| crystal | symmetry | system | theory | remark | electron effective mass m* [m_e] |
|---|---|---|---|---|---|
| MgPbSeTe | P3m1, no. 156 | under 1.5 GPa pressure | revTPSS | - | 0.41 |
| O$_{6}$PbSrTiZr | Pmm2, no. 25 | uniaxial strain ∥ [001]: +3%, transverse dimensions constant | SCAN | doubtful | 0.95 |
| Ga$_{2}$InO$_{6}$Sc | R3, no. 146 | - | mBJ | - | 0.39 |
| Cd$_{2}$SSe | Pmn2$_{1}$, no. 31 | - | revPBE | - | 0.10 |
| Cl$_{3}$Cs$_{2}$I$_{3}$Sr$_{2}$ | P$\bar{4}$m2, no. 115 | - | DFT (PBEsol) | - | 0.35 |
| GeMg$_{2}$N$_{4}$Si | P2$_{1}$, no. 4 | - | DFT (PBE) | - | 0.31 |
| In$_{8}$S$_{3}$Se$_{5}$ | P3m1, no. 156 | - | PBE+D3(BJ) | - | 0.09 |
| AlGaPSb | Pmm2, no. 25 | strained +2.25% in shear between [010] and [001] | DFT (PBEsol) | doubtful: the gap is so narrow that the bands may be inverted | 0.15 |
| Cl$_{6}$K$_{2}$Sn | P2$_{1}$/c, no. 14 | +1.6% (010) biaxial strain | DFT (r2SCAN) | - | 0.78 |
| AsILuRb | R3m, no. 160 | - | PBE+D3(BJ) | - | 0.75 |
| GeSi3O8 | C2/m | - | r²SCAN+D3(BJ) | - | 0.47 |
| HfTiO4 | P-4m2 | - | DFT (PBE) | doubtful | 1.13 |